Computed values

Compound & Symmetry & System & Method & Remark & Result \\
\hline
ZB gallium monoarsenide & - & Ti$_\text{Ga}$ center, 1 in 16 & DFT (LDA) & doubtful: it includes the strain energy of another functional's geometry & substitutional energy 0.87 eV \\
infinite-layer CaCuO$_{2}$ & - & Ni$_\text{Cu}$ center, 1 in 8 & DFT-PBEsol & doubtful & density of states within about 0.4 eV of the Fermi energy 0.353 states/eV per atom; spin polarization P close to the Fermi level -13.30 % \\
Mg$_{2}$ZrPt$_{3}$ & P4/mmm & Sc$_\text{Zr}$ center, 1 in 4 & DFT-HSE06 & doubtful: it includes the strain energy of another functional's geometry & substitutional energy -0.55 eV \\
UO3 & P212121 & (100) surface, 10.4 Å film & DFT-r2SCAN & - & surface formation energy 0.74 J m-2 \\
In2Ga4Te3S3 & Cm & - & rVV10 & - & hole effective mass m$_{h}$* harmonically averaged over directions 0.361 m0; Hill shear modulus 15.48 GPa; Young's modulus E in the Hill approximation 39.07 GPa; VRH Poisson's ratio 0.262 \\
ZrZn2Sb & I-4m2 & (100) surface, 7.9 Å film & DFT-r2SCAN & - & surface formation energy 1.24 J m-2 \\
Sr$_{5}$Ge$_{3}$ & I4/mcm & In$_\text{Ge}$ center (8-fold site), 1 in 12 & rVV10 & doubtful: it includes the strain energy of another functional's geometry & substitutional energy 0.53 eV \\
Y$_{4}$AlZn$_{5}$ & Amm2 & - & DFT-PBEsol & - & density of states within about 0.4 eV of the Fermi energy 0.833 states/eV per atom; mixing energy relative to Y$_{2}$Al$_{3}$ and Y$_{2}$Zn$_{3}$ in the Cmcm structure -4.840 meV/atom \\